* HfCuKS3 [Cmcm]: r2SCAN density 4.89 g/cm3, atomization energy per atom 4.81 eV/atom